First-principles data

compound & space group & method & remark & magnetic moment per atom [μB per atom] \\
\hline
NaIn & Fd-3m & DFT-r2SCAN & - & 0.00 \\
Sr$_3$Sm$_2$Zr$_4$F$_{28}$ & I$\bar{4}$2m & PBE0 & 4f moments left out & 0.00 \\
ZrMn$_2$FePt$_4$ & P4/mmm & DFT-r2SCAN & - & 0.39 \\
Cs2SbF5 & I4mm & DFT-HSE06 & - & 0.00 \\
BaW3N6 & P63/mcm & DFT-r2SCAN & - & 0.14 \\
Ba$_2$SrSeO$_6$ & Fm$\bar{3}$m & DFT-HSE06 & - & 0.00 \\
YFe$_2$Ge$_2$ & I4/mmm & DFT-PBE & - & 0.00 \\
TiClF$_3$ & P6$_3$/m & r2SCAN+rVV10 & - & 0.00 \\